Compound & Symmetry & System & Functional & Remark & Result \\
\hline
Mg$_3$Pd & No. 185 & - & MS-B86bl & - & average DOS within approximately ±0.4 eV of the Fermi level 0.423 states/eV per atom \\
Hf$_5$S$_8$ & No. 166 & Cl atom occupying a S lattice site (3-fold site), site fraction 1/16 & MS-PBEl & doubtful: it includes the strain energy of another functional's geometry & substitution energy 0.28 eV \\
AgLaNiSi$_2$ & No. 129 & (100) surface, 4.2 Å thick film & HISS & doubtful & average DOS within approximately ±0.2 eV of the Fermi level 0.326 states/eV per atom \\
HfS$_6$VZr & - & 2D sheet & HSE06 & - & IP 6.56 eV \\
B$_2$CRh$_2$U & No. 139 & La atom occupying a U lattice site, La doping level: 11.1% & PBEsol & - & cell length a 3.738 Å; cell parameter along the c axis 10.27 Å; average nearest-neighbor distance at the 4-coordinate dopant site 2.802 Å; relative variation of the volume per atom 0.720 % \\
IrTa & No. 51 & Sc atom occupying a Ta lattice site (site 2 of 2), site fraction 1/12 & HSE06 & - & average DOS within approximately ±0.4 eV of the Fermi level 0.508 states/eV per atom \\
Hf$_3$S$_3$Se$_2$Te & No. 156 & Bi atom occupying a Te lattice site, site fraction 1/4 & optB86b-vdW & - & average DOS within approximately ±0.4 eV of the Fermi level 0.217 states/eV per atom \\
Fr2PtCl6 & Fm-3m & S substituting for Cl, 1 in 24 & HSE03 & doubtful & calculated maximum bandgap in the neighbourhood of the Fermi energy 1.554 eV \\
Heusler InMgNi$_2$ & - & (110) surface, 8.6 Å thick film & WC & doubtful: it includes the strain energy of another functional's geometry & surface energy γ 1.26 J/m2 \\
Au4AgSn & C2/m & (100) surface, 9.6 Å film & r2SCAN+SOC & - & calculated E$_g$ 0.00 eV \\
C$_{16}$N$_8$H$_{48}$Br$_3$Cl & No. 1 & - & r2SCAN & - & enthalpy of formation -0.29 eV/atom \\
GaI$_4$K$_2$Na & No. 10 & neutral Na antisite on the K site (site 1 of 2), vs. pure elements, 32 atoms/cell & PBEsol & - & defect formation enthalpy ΔH$_f$ 0.46 eV \\
aluminum niobate & No. 15 & (010) surface, 10.1 Å thick film & PBEsol & - & surface energy γ 1.73 J/m2 \\
Ca$_2$IrPt$_3$Si$_4$ & No. 21 & - & LDA & - & average DOS within approximately ±0.4 eV of the Fermi level 0.365 states/eV per atom \\
HfO$_4$V & No. 12 & (100) surface, 18.1 Å thick film & HSE06 & - & calculated E$_g$ 3.00 eV \\
Cu$_2$HfIn$_2$Ni$_2$Ti & No. 115 & Tl atom occupying an In lattice site (site 1 of 2), site fraction 1/8 & PBEsol & - & average DOS within approximately ±0.4 eV of the Fermi level 0.479 states/eV per atom \\
AlBa$_2$Zn & No. 160 & - & HSE06 & - & calculated E$_g$ 0.00 eV \\
uranium arsenide & No. 225 & (001) surface, 8.5 Å thick film & r2SCAN & - & magnetic moment 1.30 Bohr magnetons per atom \\
Fe$_4$Nb$_5$Si$_4$ & No. 87 & - & r2SCAN+rVV10 & - & average DOS within approximately ±0.4 eV of the Fermi level 0.632 states/eV per atom \\
HfO$_2$TiZr$_2$ & No. 6 & - & HISS+SOC & - & calculated E$_g$ 0.00 eV \\
MnS2O6F2 & P-3 & neutral S vacancy, 33-atom cell & rVV10 & doubtful: the result may have an error that comes from the set-up or the analysis & largest on-site spin moment 2.611 μB \\
AuRhSn$_2$ & No. 164 & - & PBEsol & - & average DOS within approximately ±0.2 eV of the Fermi level 0.432 states/eV per atom; Fermi velocity averaged over the Fermi surface 8.304 10⁵ m/s; shear modulus (VRH average) 38.40 GPa; Hill-averaged Young's modulus 104.3 GPa; C11 155.5 GPa; C12 113.3 GPa \\
Co$_2$Ni & No. 141 & (001) surface, 10.3 Å thick film & r2SCAN+rVV10 & - & average DOS within approximately ±0.2 eV of the Fermi level 0.877 states/eV per atom; largest on-site spin moment 2.078 μB \\
AgCa$_2$P$_3$Zn$_2$ & No. 194 & neutral P antisite on the Ag site, supercell size: 48 atoms & SOGGA11-X & - & calculated maximum bandgap in the neighbourhood of the Fermi energy 1.707 eV; calculated occupied-unoccupied gap 1.707 eV \\